formula, case, functional, remark, optical (vertical) transition level ε_opt(0→+1) above the valence band edge of Si [eV], "reorganization energy in the final charge state, q = 0 → +1 [eV]", ΔQ (+1/0) [amu^½ Å]
H_i near the interfaces of the HfO2/SiO2/Si(110) stack, "0.6 Å into Si from interface 1, upper Si(110)/SiO2 interface, 1 Si bonds at q = +1, 1 Si bonds at q = -1", HSE06 hybrid DFT, one site in one model; one charge is only metastable; this method missed its lab check; includes rebonding, 0.76, 0.53, 9.0